Simulation summary

[r2SCAN+U] Fe4MnZnO8 (space group No. 216): vibrational Helmholtz free energy at 50 K = 65 meV atom⁻¹, vibrational Helmholtz free energy at 100 K = 64 meV atom⁻¹, vibrational Helmholtz free energy at 200 K = 56 meV atom⁻¹, vibrational Helmholtz free energy at 298 K = 41 meV atom⁻¹, vibrational Helmholtz free energy at 600 K = -42 meV atom⁻¹, vibrational Helmholtz free energy at 1000 K = -207 meV atom⁻¹